Simulation summary

[rev-vdW-DF2] Sb_Si in ScSi(010) (Sc-terminated, site depth 5.4 Å), lattice constants c < a < b (remark: run without spin, though it may be magnetic): Sb height above the topmost atoms of the clean surface = -5.21 Å, off-centre displacement of the antimony atom = 0.18 Å, r(Sb–nearest Si) = 2.67 Å, r(Sb–nearest Sc) = 2.79 Å, Bader charge on Sb = -1.24 e, maximum displacement of the host atoms = 0.21 Å
[rev-vdW-DF2] single Sb-for-Ti substitution 2.8 Å deep in the Si/Ti-terminated C54-TiSi2(131) slab, axis convention a < b < c, Sb relaxes away from the substitutional site (remark: a host atom moved far off its site): Sb height above the topmost atoms of the clean surface = -2.26 Å, off-centre displacement of the antimony atom = 0.96 Å, r(Sb–nearest Si) = 2.58 Å, r(Sb–nearest Ti) = 2.82 Å, Bader charge on Sb = -0.10 e, maximum displacement of the host atoms = 1.21 Å